Computed values

| Compound | Case | Theory | Remark | Result |
|---|---|---|---|---|
| wurtzite AlN with Mg on 8.33% of the cation sites and Si on 8.33% of the cation sites | (0001) film at -3% biaxial strain, one quasi-random Al40Mg4Si4N48 cell, single domain | r2SCAN+rVV10 | - | e33^clamped-ion -0.55 C m⁻²; e33, ionic part 1.54 C m⁻²; C33 (clamped-ion) 537 GPa |
| gaseous Ru(Me-amd)2 | name: bis(N,N'-dimethylacetamidinato)ruthenium | B2GP-PLYP-D3(BJ)//ωB97X-D3(BJ) | not checked against measurements | vertical IE 6.22 eV |
| GaN(10$\bar{1}$0) with each topmost Ga capped by one NH$_2$ and each topmost N by one H | etch step *NH + HCl(g) → Cl (on 1 Ga) + *NH-H (HCl splitting its H-Cl bond), simulation cell of 0.99 nm² | HSE06-D3(BJ)//r2SCAN+rVV10 | not checked against measurements; a barrierless path may exist; a higher saddle may lie on the way; the saddle covers only a later part of the step; the saddle covers only part of the step | back-reaction barrier 0.20 eV |
| NH$_3$/Ir(111) (methylcyclopentadienyl precoverage 1.9 nm⁻²) | in-plane cell area 1.61 nm² | RPBE//rev-vdW-DF2 | the same calculation in rev-vdW-DF2 missed its lab check on clean surfaces | adsorption energy (negative values indicate binding) -0.18 eV |